DFT results

Calculations on Y5Si2O12 (C2/m) with MACE-MPA-0 (machine-learned potential) yield a Voigt–Reuss–Hill shear modulus of 68.70 GPa, a Young's modulus (Voigt–Reuss–Hill average) of 179.1 GPa, a ν (Hill average) of 0.303, a longitudinal sound speed in the polycrystalline material of 7.141 km/s, a transverse elastic wave velocity in the polycrystal of 3.793 km/s and a ΘD (elastic) of 541.2 K.

Calculations on Al7 As3 P2 Sb2 (R3m) with PET-MAD-S 1.6 (machine-learned potential) yield a Voigt–Reuss–Hill shear modulus of 37.13 GPa, a Young's modulus (Voigt–Reuss–Hill average) of 93.50 GPa, a single-crystal elastic constant C11 of 117.8 GPa, a single-crystal elastic constant C12 of 40.20 GPa, a single-crystal elastic constant C13 of 32.95 GPa and a single-crystal elastic constant C33 of 134.9 GPa.

Calculations on Te4 Ti1 (P4/mcc) with PET-OMAD-S (machine-learned potential) yield a Voigt–Reuss–Hill shear modulus of 24.13 GPa, a Young's modulus (Voigt–Reuss–Hill average) of 58.88 GPa, a single-crystal elastic constant C11 of 90.03 GPa, a single-crystal elastic constant C12 of 10.39 GPa, a single-crystal elastic constant C13 of 11.10 GPa and a single-crystal elastic constant C33 of 71.71 GPa.

Calculations on Al1 Hf2 (P63/mmc) with SevenNet-l3i5 (machine-learned potential) yield a Voigt–Reuss–Hill shear modulus of 34.47 GPa, a Young's modulus (Voigt–Reuss–Hill average) of 93.30 GPa, a single-crystal elastic constant C11 of 165.1 GPa, a single-crystal elastic constant C12 of 101.6 GPa, a single-crystal elastic constant C13 of 57.80 GPa and a single-crystal elastic constant C33 of 190.0 GPa.